{"compound": "ScAl4N5 (scandium aluminum nitride)", "space_group": "Immm", "system": "(001) biaxial strain, ε∥ = -3.6%, ε⊥ = 0", "method": "r²SCAN", "remark": "doubtful: two programs disagree under PBEsol", "energy relative to the unstrained structure [meV per atom]": 53.30}